Computed values

## LiO₈Ta₃ (P2₁/c, No. 14), T = 300 K
r2SCAN results
frequency at 50% cumulative lattice thermal conductivity for 100 nm grains: 58 cm⁻¹
frequency at 90% cumulative lattice thermal conductivity for 100 nm grains: 156 cm⁻¹

## CuAl2CrTi2S8 (Cm), at 300 K
r2SCAN results
frequency at 50% cumulative lattice thermal conductivity for 100 nm grains: 70 cm⁻¹
frequency at 90% cumulative lattice thermal conductivity for 100 nm grains: 159 cm⁻¹

## Ba₃SeTe₂ (P3̄m1, No. 164), T = 600 K
r²SCAN+rVV10 results
frequency at 50% cumulative lattice thermal conductivity for 100 nm grains: 51 cm⁻¹
frequency at 90% cumulative lattice thermal conductivity for 100 nm grains: 85 cm⁻¹

## Ca₅MnO₆ (C2/m, No. 12), T = 300 K
r²SCAN+U results
frequency at 50% cumulative lattice thermal conductivity for 100 nm grains: 185 cm⁻¹
frequency at 90% cumulative lattice thermal conductivity for 100 nm grains: 344 cm⁻¹